{"formula": "Cu2MnSiSe4", "sg": "Pmn21", "case": "gallium incorporated on the silicon sublattice, 1 out of 4", "xc": "r2SCAN+rVV10", "net spin moment of the cell [μB]": 19, "largest spin moment on one atom [μB]": 4.361}
{"formula": "ZrS3", "sg": "P21/m", "case": "bismuth incorporated on the zirconium sublattice, 1 out of 8", "xc": "MVS", "net spin moment of the cell [μB]": 0.995, "largest spin moment on one atom [μB]": 0.130}
{"formula": "MgMnHfSe4", "sg": "Imma", "case": "neutral missing hafnium atom, 28 atoms per supercell", "xc": "HSE", "net spin moment of the cell [μB]": 0.398, "largest spin moment on one atom [μB]": 4.166}
{"formula": "tetragonal SrHfO3", "case": "silver incorporated on the strontium sublattice, 1 out of 6", "xc": "GGA-PBEsol", "net spin moment of the cell [μB]": 0.998, "largest spin moment on one atom [μB]": 0.176}
{"formula": "RbLi2YCl6", "sg": "R-3", "case": "neutral missing lithium atom, 40 atoms per supercell", "xc": "GGA-PBEsol", "net spin moment of the cell [μB]": 1, "largest spin moment on one atom [μB]": 0.085}
{"formula": "Sc4Cu4PO7", "sg": "P-6m2", "case": "intermediate defect pair", "xc": "r2SCAN+rVV10", "net spin moment of the cell [μB]": 1.986, "largest spin moment on one atom [μB]": 0.275}
{"formula": "Ga6AlN7", "sg": "I-4m2", "case": "carbon incorporated on the nitrogen sublattice (site 2 of 4), 7.14% C substitution", "xc": "r2SCAN+rVV10", "remark": "doubtful: the moment doesn't fit the electron count, so bands are partly filled on this k-mesh", "net spin moment of the cell [μB]": 0.801, "largest spin moment on one atom [μB]": 0.307}
{"formula": "K4Ag2SbBi", "sg": "Amm2", "case": "neutral missing antimony atom, 32 atoms per supercell", "xc": "r²SCAN", "remark": "doubtful: the moment doesn't fit the electron count, so bands are partly filled on this k-mesh", "net spin moment of the cell [μB]": 0.500, "largest spin moment on one atom [μB]": 0.019}